First-principles data

| Crystal | Space group | System | Theory | Remark | Result |
|---|---|---|---|---|---|
| (101)-oriented α-cristobalite SiO₂ with 4.9 single surface silanol groups per square nanometer | - | etch step (*O)SiF3 + CF4(g) → *OCF3 + SiF4(g) (CF4 breaking the last Si-O back bond; once the site has reacted with 2 HF), 1.63 nm² cell | r2SCAN+rVV10 | charges from the smooth valence density | Bader charge of the reacting Si atom at the transition state 3.32 e; Bader charge of the reacting O atom at the transition state -1.57 e; Bader charge of the reacting C atom at the transition state 2.64 e; Bader charge of the reacting F atom at the transition state -0.83 e |
| In-Ga-Zn oxide (amorphous, 5:1:3 metal atomic ratio) | - | O atom (bonded to 2 In and 1 Zn at 1.91 to 2.09 Å), defect-free, quenched sample 4 | HSE06 on r2SCAN geometries | such values missed their lab check; a learned potential made the glass | quadrupole coupling C_Q of ¹⁷O 4.39 MHz |
| diamond cubic elemental silicon | Fd3̄m | H at an interstitial site, net spin 0 μB at charge +1 and 1 μB at charge 0 | HSE06 hybrid DFT | one charge is never the lowest (negative U); such barriers missed their lab check, and real ones can be far lower | Marcus capture barrier (electron capture at charge +1) 0.13 eV |
| an extra Rh atom in hydrogenated amorphous silicon carbide (SiC:H) with 42% H | - | charge +3, Fermi level at mid-gap, mean over cells' lowest sites | r2SCAN meta-GGA | not checked against measurements; the glass is a bond-switching model; charge or spin leaves the guest in some cells | solution energy (against bulk Rh) 5.55 eV; solution energy (against a free Rh atom) 0.15 eV |
| layered hexagonal (held flat) GaN with Y on 16.7% of the cation sites | - | clamped to the wurtzite phase's (0001) plane at 0% biaxial strain, one quasi-random Ga40Y8N48 cell | HSE06 on r2SCAN+rVV10 geometries | this method missed its lab check | calculated band gap (counting any defect levels) 2.9 eV |
| gas-phase formation of MoO(SiH₃)F₃ and SiH₃F from MoOF₄ and Si₂H₆ by silylation | - | - | ωB97M-V//ωB97X-D3(BJ) | not checked against measurements | reaction enthalpy at 298 K -42.8 kJ/mol; Gibbs energy of reaction at 100 °C and 1 bar -49.0 kJ/mol; Gibbs energy of reaction at 200 °C and 1 bar -50.4 kJ/mol; Gibbs energy of reaction at 300 °C and 1 bar -51.6 kJ/mol; Gibbs energy of reaction at 400 °C and 1 bar -52.8 kJ/mol |
| O vacancy with added H near the amorphous Al₂O₃/amorphous InGa₃Zn₂O₈ interface | - | 0.8 Å into the amorphous InGa3Zn2O8 from interface 2 | HSE06 hybrid DFT | one site in one model; one charge is only metastable; the passivant doesn't stay bonded at the defect; includes a wider rearrangement of the stack; this method missed its lab check | transition level above valence band of amorphous InGa3Zn2O8 (+3/+2) 4.92 eV |
| α-tin(II) oxide | P4/nmm | Mg substituting for Sn, in the growth that favours it most, with chemical potentials relative to the elements of -3.13 eV for Mg and 0 eV for Sn | r2SCAN+rVV10 with HSE06 band edges | an unsure finite-size correction; not checked against measurements | formation energy with Fermi level at valence band top (charge 0) 0.99 eV; formation energy with Fermi level in mid gap 0.99 eV |
| the gas-phase dissociative ionization e⁻ + SiCl2(NHMe2) → SiCl2⁺ + HNMe2 + 2 e⁻ | - | - | ωB97M-V//ωB97X-D3(BJ) | not checked against measurements | thermochemical threshold energy at 0 K 10.80 eV |
| Si(100)-(2×1), with one Cl on each dimer atom versus amorphous SiO2 with 4.1 OH per nm² | - | initial uptake of SiHCl3 with no inhibitor, precursor at 10 Pa | transition-state theory on rev-vdW-DF2//r2SCAN+rVV10 (no better than guessing on published processes) | this method missed its lab check on sticking probabilities; first steps on ideal surfaces, not a film's selectivity; one patch of a glass that a learned potential made; the limits are for a further step that takes 1 s or no time; the slab has a lower form; this approach missed its lab check on selectivity; uptake on Cl-terminated Si may be too high | lower limit of log10 of the uptake rate on Cl-terminated Si over that on SiO2 (400 °C) -22.8; lower limit of log10 of the uptake rate on Cl-terminated Si over that on SiO2 (500 °C) -21.4; lower limit of log10 of the uptake rate on Cl-terminated Si over that on SiO2 (600 °C) -20.3; upper limit of log10 of the uptake rate on Cl-terminated Si over that on SiO2 (400 °C) -9.1; upper limit of log10 of the uptake rate on Cl-terminated Si over that on SiO2 (500 °C) -7.7; upper limit of log10 of the uptake rate on Cl-terminated Si over that on SiO2 (600 °C) -6.7 |
| NH₂/NH-terminated β-Si₃N₄(0001) (6.0 and 6.0 nm⁻², respectively) | - | etch step (*N)2(*NH)Si(NH2) + HF(g) + NH3(g) → (*N)2(*NH)SiF + NH3(g) + NH3(g) (HF replacing NH2, with NH3 as the proton's relay), 1.50 nm² cell | rev-vdW-DF2//r2SCAN+rVV10 | not checked against measurements | co-adsorption energy of both molecules before reaction (negative if bound) -1.16 eV; reaction energy (from the separated reactants to the separated products) -0.95 eV |
| bare copper(111) versus amorphous SiO₂, OH coverage 4.1 nm⁻² | - | initial uptake of isopropoxodimethylaluminium after the inhibitor acetylacetone (enol) (100 Pa; a full layer wherever it stays), precursor at 10 Pa | transition-state theory on optB88-vdW//r2SCAN+rVV10 (no better than guessing on published processes) | r2SCAN+rVV10 missed its lab check on sticking probabilities; first steps on ideal surfaces, not a film's selectivity; one patch of a glass that a learned potential made; the reference surface relaxed to a lower form; the slab has a lower form; this approach missed its lab check on selectivity; uptake on Cu(111) is rough; uptake on SiO2 may be too high | log10 of the uptake rate on Cu(111) over that on SiO2 (150 °C) -0.1; log10 of the uptake rate on Cu(111) over that on SiO2 (250 °C) -0.6 |
| CHCCCH2CHC adsorbed on Ir(111) | - | - | rev-vdW-DF2 | - | shortest bond from adsorbate C to surface Ir 2.00 Å; longest C-C bond length within the adsorbate 1.53 Å |
| Si at the Mo(110)/TiN(001) coincidence interface | - | one solute atom per 0.84 nm², matched at 12:10 surface cells, rotated by 26.2°, TiN strained by -1.9% and -4.1% | RPBE | the same calculation in r2SCAN missed its lab check; an idealized interface, with no sites tried inside the TiN; the fracture surfaces are metastable | Rice-Wang change in the work of separation per solute atom (negative if embrittling) (solute on the TiN fracture surface) 2.95 eV |
| monoclinic hafnium(IV) oxide | P2₁/c | F substituting for O, threefold O site, charge +1, no free-carrier scattering, 1e20 defects/cm³ | r2SCAN + T-matrix and Boltzmann transport | this method missed its lab check on dopants that give free carriers; the defect's scattering is probably a little low; the host's anharmonic force constants fit less well than usual | mean phonon-defect scattering rate from the force-constant change alone (1.5 THz) 0.36 ns⁻¹; mean phonon-defect scattering rate from the force-constant change alone (2 THz) 1.2 ns⁻¹; mean phonon-defect scattering rate from the force-constant change alone (3 THz) 7.7 ns⁻¹; mean phonon-defect scattering rate from the force-constant change alone (4 THz) 19 ns⁻¹; mean phonon-defect scattering rate from the force-constant change alone (6 THz) 28 ns⁻¹; mean phonon-defect scattering rate from the force-constant change alone (8 THz) 46 ns⁻¹ |
| the aqueous equilibrium [Ni(H2O)6]²⁺ + C6H4N3⁻ ⇌ [Ni(C6H4N3)(H2O)5]⁺ + H2O | - | ligand, in any protonation state: benzotriazole | r2SCAN-D4/SMD//B3LYP-D4 with no outer waters | the same calculation in ωB97M-V/SMD missed its lab check; the method's mean absolute error on like measurements is 8.8 log units | log10 of the binding constant at 25 °C 8.6 |